DFT results

Compound	Space group	System	Theory	Density of states within about 0.4 eV of the Fermi level [states/eV per atom]
AlPdLu	P31m, no. 157	nickel-on-palladium substitution (NiPd) (6-fold site), site fraction 1/9	HSE06 hybrid DFT	0.518
Mo8C3P	P422	-	HSE06 hybrid DFT	0.517